Formula	Space group	Functional	Remark	Enthalpy of mixing ΔH_mix from the I4/mmm end members Ti3Te2 and Ti3Se2 [meV per atom]
Ti3TeSe	Cmcm, No. 63	rSCAN	doubtful: it includes the strain energy of another functional's geometry	3.154